Calculated properties

| Compound | Symmetry | Case | Method | Result |
|---|---|---|---|---|
| Nb₃Te₄ | P6₃/m | - | DFT (r2SCAN) | work of adhesion to MgO(001) by r2SCAN 0.49 J/m²; wetting ratio with MgO(001) by r2SCAN 0.50 |
| In₄BiAs₃ | P4̄3m | - | DFT (r2SCAN) | work of adhesion to MgO(001) by r2SCAN 0.12 J/m²; wetting ratio with MgO(001) by r2SCAN 0.13 |
| ZrNbGa6 | P4/mmm | partner: MgO(001), face: (1 1 2) | DFT (r2SCAN) | work of adhesion to MgO(001) by r2SCAN 0.40 J/m²; wetting ratio with MgO(001) by r2SCAN 0.15; energy of the interface with MgO(001) by r2SCAN 2.07 J/m² |
| Sr₃Al₂Sn₂ | Immm | - | DFT (r2SCAN) | work of adhesion to MgO(001) by r2SCAN 0.22 J/m²; energy of the interface with MgO(001) by r2SCAN 1.27 J/m²; wetting ratio with MgO(001) by r2SCAN 0.28 |
| B2 RuGa | Pm3̄m | - | DFT (r2SCAN) | work of adhesion to MgO(001) by r2SCAN 1.98 J/m²; wetting ratio with MgO(001) by r2SCAN 0.39 |
| HfMnFe₄ | F4̄3m | - | DFT (r2SCAN) | work of adhesion to MgO(001) by r2SCAN 0.53 J/m² |
| Pd₆Au₅As | Immm | - | DFT (r2SCAN) | work of adhesion to MgO(001) by r2SCAN 0.75 J/m²; energy of the interface with MgO(001) by r2SCAN 1.66 J/m²; wetting ratio with MgO(001) by r2SCAN 0.28 |
| bcc Cu | - | - | DFT (r2SCAN) | work of adhesion to MgO(001) by r2SCAN 1.18 J/m² |
| Sr₃In₂Ge | Cmcm | - | DFT (r2SCAN) | work of adhesion to MgO(001) by r2SCAN 0.24 J/m²; energy of the interface with MgO(001) by r2SCAN 1.25 J/m²; wetting ratio with MgO(001) by r2SCAN 0.30 |
| Li3Au3Sn2 | R3m | - | DFT (r2SCAN) | work of adhesion to MgO(001) by r2SCAN 0.26 J/m²; wetting ratio with MgO(001) by r2SCAN 0.25 |
| Fe₃Co₂Ga₃ | R3m | - | DFT (r2SCAN) | work of adhesion to MgO(001) by r2SCAN 0.48 J/m²; wetting ratio with MgO(001) by r2SCAN 0.15 |
| LiCu₂Sn | P6₃/mmc | - | DFT (r2SCAN) | work of adhesion to MgO(001) by r2SCAN 0.27 J/m²; energy of the interface with MgO(001) by r2SCAN 1.76 J/m²; wetting ratio with MgO(001) by r2SCAN 0.15 |
| In₄Bi₃Sb | P4̄3m | - | DFT (r2SCAN) | work of adhesion to MgO(001) by r2SCAN 0.22 J/m²; wetting ratio with MgO(001) by r2SCAN 0.25 |
| Li₂AuSn | F4̄3m | - | DFT (r2SCAN) | work of adhesion to MgO(001) by r2SCAN 0.32 J/m²; energy of the interface with MgO(001) by r2SCAN 1.51 J/m²; wetting ratio with MgO(001) by r2SCAN 0.22 |
| Co3C | Pnma | - | DFT (r2SCAN) | work of adhesion to MgO(001) by r2SCAN 1.11 J/m²; energy of the interface with MgO(001) by r2SCAN 2.28 J/m²; wetting ratio with MgO(001) by r2SCAN 0.24 |
| Co₂Ru₃Ga₃ | R3m | - | DFT (r2SCAN) | work of adhesion to MgO(001) by r2SCAN 1.89 J/m²; wetting ratio with MgO(001) by r2SCAN 0.40 |
| HfMoTc₂ | Fm3̄m | - | DFT (r2SCAN) | work of adhesion to MgO(001) by r2SCAN 0.73 J/m² |
| YRh2Si2 | I4/mmm | - | DFT (r2SCAN) | work of adhesion to MgO(001) by r2SCAN 0.81 J/m² |
| Ti₃Ge₂ | P4/mbm | - | DFT (r2SCAN) | work of adhesion to MgO(001) by r2SCAN 1.06 J/m² |